Calculated properties

orthorhombic Mg6Ag5Au [Cmmm, No. 65]
functional: r2SCAN meta-GGA
hyperbolic window width: 0.00 eV
average imaginary part of the interband relative permittivity (800–2500 nm): 17

tetragonal Ca2GaSn4 [I4/mmm, No. 139]
functional: r2SCAN meta-GGA
hyperbolic window width: 0.00 eV
average imaginary part of the interband relative permittivity (800–2500 nm): 52

orthorhombic SrCaCu10 [Pmmm, No. 47]
functional: r2SCAN meta-GGA
hyperbolic window width: 0.00 eV
average imaginary part of the interband relative permittivity (800–2500 nm): 25

Hf3CN2 [P-3m1]
functional: r2SCAN meta-GGA
hyperbolic window width: 0.00 eV
average imaginary part of the interband relative permittivity (800–2500 nm): 3.4